Computed values

amorphous In-Ga-Zn-O (In:Ga:Zn = 3:1:1), O atom (bonded to 2 In and 1 Ga; to 3 In and 1 Ga without the defect; 3.47 Å from the defect) at an O vacancy holding one H (charge +1; as H on metal; the missing O was bonded to 2 In and 2 Zn; nearest metals Zn at 1.5 Å, In at 2.2 Å, In at 2.3 Å, Zn at 2.3 Å and Zn at 3.4 Å) / r²SCAN (remark: not checked against measurements; a learned potential made the glass; without the cell's charged background, about 0.2 eV higher per unit of positive charge; with the core hole its sign may differ) / O 1s binding energy shift in the initial-state approximation, relative to the O mean in the pristine film: 0.24 eV / initial-state contribution to the O 1s binding energy shift, referenced to the same atom with no defect present: -0.29 eV
amorphous In-Ga-Zn-O (In:Ga:Zn = 4:1:1), O atom (bonded to 3 In and 1 Zn; 3.49 Å from the defect) at an O vacancy (charge +2; the missing O was bonded to 2 In and 1 Zn; nearest metals In at 2.3 Å, Zn at 2.4 Å, In at 2.6 Å, Zn at 2.9 Å and In at 3.1 Å) / r²SCAN (remark: not checked against measurements; a learned potential made the glass; without the cell's charged background, about 0.2 eV higher per unit of positive charge; with the core hole its sign may differ) / O 1s binding energy shift in the initial-state approximation, relative to the O mean in the pristine film: 0.21 eV / initial-state contribution to the O 1s binding energy shift, referenced to the same atom with no defect present: 0.05 eV
amorphous In-Ga-Zn-O (In:Ga:Zn = 10:1:1), O atom (bonded to 1 In, 1 Ga and 1 Zn; to 2 In, 1 Ga and 1 Zn without the defect; 3.60 Å from the defect) at an O vacancy holding one H (charge +1; as H on metal; the missing O was bonded to 2 In and 1 Ga; nearest metals Ga at 2.0 Å, In at 2.3 Å, In at 2.7 Å, Zn at 3.7 Å and Ga at 3.8 Å) / r²SCAN (remark: not checked against measurements; a learned potential made the glass; without the cell's charged background, about 0.2 eV higher per unit of positive charge; with the core hole its sign may differ) / O 1s binding energy shift in the initial-state approximation, relative to the O mean in the pristine film: 0.08 eV / initial-state contribution to the O 1s binding energy shift, referenced to the same atom with no defect present: -0.36 eV
amorphous ternary oxide containing indium and gallium in a mole ratio of 1 to 5, O atom (bonded to 1 In and 2 Ga; to 3 Ga without the defect; 3.52 Å from the defect) at an O vacancy holding two H (charge +2; as one H on metal and a hydroxyl; the missing O was bonded to 3 Ga; nearest metals Ga at 1.8 Å, Ga at 2.1 Å, Ga at 2.1 Å, Ga at 3.1 Å and Ga at 3.6 Å) / r²SCAN (remark: not checked against measurements; a learned potential made the glass; without the cell's charged background, about 0.2 eV higher per unit of positive charge; with the core hole its sign may differ) / O 1s binding energy shift in the initial-state approximation, relative to the O mean in the pristine film: 0.00 eV / initial-state contribution to the O 1s binding energy shift, referenced to the same atom with no defect present: -0.07 eV
amorphous In-Ga-Zn-O (In:Ga:Zn = 1:4:1), O atom (bonded to 1 In and 2 Ga; 3.18 Å from the defect) at an O vacancy (charge +2; the missing O was bonded to 3 In and 1 Ga; nearest metals In at 2.4 Å, In at 2.5 Å, In at 2.5 Å, Ga at 2.5 Å and Ga at 3.2 Å) / r²SCAN (remark: not checked against measurements; a learned potential made the glass; includes a lasting rearrangement of the glass; without the cell's charged background, about 0.2 eV higher per unit of positive charge; with the core hole its sign may differ) / O 1s binding energy shift in the initial-state approximation, relative to the O mean in the pristine film: -0.06 eV / initial-state contribution to the O 1s binding energy shift, referenced to the same atom with no defect present: 0.17 eV
amorphous In-Ga-Zn-O (In:Ga:Zn = 3:1:2), O atom (bonded to 4 In and 1 Zn; to 3 In and 1 Zn without the defect; 3.08 Å from the defect) at an O vacancy (charge 0; the missing O was bonded to 4 In; nearest metals In at 2.0 Å, In at 2.1 Å, In at 2.2 Å, In at 2.6 Å and Ga at 3.5 Å) / r²SCAN (remark: not checked against measurements; a learned potential made the glass; includes a lasting rearrangement of the glass; with the core hole its sign may differ) / O 1s binding energy shift in the initial-state approximation, relative to the O mean in the pristine film: -0.07 eV / initial-state contribution to the O 1s binding energy shift, referenced to the same atom with no defect present: 0.07 eV
amorphous InGaZnO4, O atom (bonded to 1 In, 1 Ga and 1 Zn; 3.44 Å from the defect) at an O vacancy holding one H (charge -1; as H on metal; the missing O was bonded to 3 In; nearest metals In at 1.7 Å, In at 1.8 Å, In at 2.2 Å, Zn at 3.1 Å and In at 3.2 Å) / r²SCAN (remark: not checked against measurements; a learned potential made the glass; it may ionize in a larger cell; metals trap two of the electrons, and in HSE06 such forms are almost never as stable as charge +1; without the cell's charged background, about 0.2 eV higher per unit of positive charge; with the core hole its sign may differ) / O 1s binding energy shift in the initial-state approximation, relative to the O mean in the pristine film: -0.44 eV / initial-state contribution to the O 1s binding energy shift, referenced to the same atom with no defect present: 0.04 eV
amorphous ternary oxide containing gallium and zinc in a mole ratio of 1 to 5, O atom (bonded to 1 Ga and 2 Zn; 3.69 Å from the defect) at interstitial H (charge +1; as a hydroxyl; nearest metals Zn at 2.4 Å, Zn at 2.5 Å, Zn at 2.6 Å, Zn at 2.6 Å and Ga at 2.8 Å) / r²SCAN (remark: not checked against measurements; a learned potential made the glass; without the cell's charged background, about 0.2 eV higher per unit of positive charge; with the core hole its sign may differ) / O 1s binding energy shift in the initial-state approximation, relative to the O mean in the pristine film: -0.15 eV / initial-state contribution to the O 1s binding energy shift, referenced to the same atom with no defect present: 0.09 eV
amorphous Ga-Zn oxide (Ga:Zn = 1:1), O atom (bonded to 3 Ga; 2.65 Å from the defect) at interstitial H (charge -1; as a hydroxyl; nearest metals Ga at 2.4 Å, Ga at 2.6 Å, Zn at 2.7 Å, Ga at 2.8 Å and Ga at 2.8 Å) / r²SCAN (remark: not checked against measurements; a learned potential made the glass; metals trap two of the electrons; without the cell's charged background, about 0.2 eV higher per unit of positive charge; with the core hole its sign may differ) / O 1s binding energy shift in the initial-state approximation, relative to the O mean in the pristine film: 0.55 eV / initial-state contribution to the O 1s binding energy shift, referenced to the same atom with no defect present: -0.07 eV
amorphous ternary oxide containing indium and gallium in a mole ratio of 2 to 1, O atom (bonded to 1 In and 2 Ga; 3.23 Å from the defect) at interstitial H (charge -1; as a hydroxyl; nearest metals In at 2.6 Å, In at 2.6 Å, In at 2.6 Å, Ga at 2.8 Å and In at 2.9 Å) / r²SCAN (remark: not checked against measurements; a learned potential made the glass; it may ionize in a larger cell; metals trap two of the electrons, and in HSE06 such forms are almost never as stable as charge +1; without the cell's charged background, about 0.2 eV higher per unit of positive charge; with the core hole its sign may differ) / O 1s binding energy shift in the initial-state approximation, relative to the O mean in the pristine film: -0.33 eV / initial-state contribution to the O 1s binding energy shift, referenced to the same atom with no defect present: -0.26 eV
amorphous In-Ga-Zn-O (In:Ga:Zn = 2:3:1), O atom (bonded to 1 In, 1 Ga and 1 Zn; to 1 In, 1 Ga and 2 Zn without the defect; 2.85 Å from the defect) at an O vacancy holding one H (charge +1; as H on metal; the missing O was bonded to 2 In and 2 Ga; nearest metals Ga at 1.9 Å, In at 2.3 Å, Ga at 2.5 Å, In at 2.8 Å and Ga at 3.6 Å) / r²SCAN (remark: not checked against measurements; a learned potential made the glass; without the cell's charged background, about 0.2 eV higher per unit of positive charge; with the core hole its sign may differ) / O 1s binding energy shift in the initial-state approximation, relative to the O mean in the pristine film: -0.43 eV / initial-state contribution to the O 1s binding energy shift, referenced to the same atom with no defect present: -0.29 eV
amorphous ternary oxide containing indium and gallium in a mole ratio of 1 to 2, O atom (bonded to 2 In and 1 Ga; 2.81 Å from the defect) at interstitial H (charge -1; as a hydroxyl; nearest metals Ga at 2.4 Å, Ga at 2.5 Å, Ga at 2.6 Å, Ga at 2.6 Å and In at 2.8 Å) / r²SCAN (remark: not checked against measurements; a learned potential made the glass; metals trap two of the electrons, and in HSE06 such forms are almost never as stable as charge +1; includes a lasting rearrangement of the glass; without the cell's charged background, about 0.2 eV higher per unit of positive charge; with the core hole its sign may differ) / O 1s binding energy shift in the initial-state approximation, relative to the O mean in the pristine film: -0.31 eV / initial-state contribution to the O 1s binding energy shift, referenced to the same atom with no defect present: -0.55 eV
Ga2O3 in the amorphous state, O atom (of a hydroxyl; neighbours Ga at 1.96 Å (which has 5 O), Ga at 1.97 Å (6 O), Ga at 2.33 Å (5 O); H at 0.966 Å; 0.97 Å from the defect) at interstitial H (charge -1; as a hydroxyl; nearest metals Ga at 2.5 Å, Ga at 2.6 Å, Ga at 2.9 Å, Ga at 3.2 Å and Ga at 3.2 Å) / r²SCAN (remark: not checked against measurements; a learned potential made the glass; it may ionize in a larger cell; metals trap two of the electrons; without the cell's charged background, about 0.2 eV higher per unit of positive charge; with the core hole its sign may differ) / O 1s binding energy shift in the initial-state approximation, relative to the O mean in the pristine film: 0.43 eV / initial-state contribution to the O 1s binding energy shift, referenced to the same atom with no defect present: 0.72 eV
amorphous In-Ga-Zn-O (In:Ga:Zn = 1:3:6), O atom (bonded to 2 Ga and 1 Zn; 2.98 Å from the defect) at an O vacancy holding one H (charge -1; as H on metal; the missing O was bonded to 1 Ga and 3 Zn; nearest metals Zn at 1.5 Å, Ga at 1.7 Å, Zn at 2.0 Å, Zn at 2.3 Å and Ga at 3.5 Å) / r²SCAN (remark: not checked against measurements; a learned potential made the glass; metals trap two of the electrons, and in HSE06 such forms are almost never as stable as charge +1; without the cell's charged background, about 0.2 eV higher per unit of positive charge; with the core hole its sign may differ) / O 1s binding energy shift in the initial-state approximation, relative to the O mean in the pristine film: -0.23 eV / initial-state contribution to the O 1s binding energy shift, referenced to the same atom with no defect present: -0.06 eV
amorphous ternary oxide containing gallium and zinc in a mole ratio of 2 to 1, O atom (bonded to 1 Ga and 2 Zn; 2.84 Å from the defect) at an O vacancy (charge +2; the missing O was bonded to 2 Ga and 1 Zn; nearest metals Zn at 2.2 Å, Ga at 2.9 Å, Ga at 3.4 Å, Ga at 3.4 Å and Zn at 3.4 Å) / r²SCAN (remark: not checked against measurements; a learned potential made the glass; includes a lasting rearrangement of the glass; without the cell's charged background, about 0.2 eV higher per unit of positive charge; with the core hole its sign may differ) / O 1s binding energy shift in the initial-state approximation, relative to the O mean in the pristine film: -0.48 eV / initial-state contribution to the O 1s binding energy shift, referenced to the same atom with no defect present: 0.11 eV
amorphous ternary oxide containing indium and gallium in a mole ratio of 1 to 1, O atom (neighbours Ga at 1.88 Å (which has 4 O), In at 2.08 Å (4 O), In at 2.13 Å (4 O); 2.35 Å from the defect) at an O vacancy (charge 0; the missing O was bonded to 3 In and 1 Ga; nearest metals In at 1.6 Å, In at 2.0 Å, Ga at 2.4 Å, In at 2.4 Å and In at 3.7 Å) / r²SCAN (remark: not checked against measurements; a learned potential made the glass; with the core hole its sign may differ) / O 1s binding energy shift in the initial-state approximation, relative to the O mean in the pristine film: 0.20 eV / initial-state contribution to the O 1s binding energy shift, referenced to the same atom with no defect present: 0.33 eV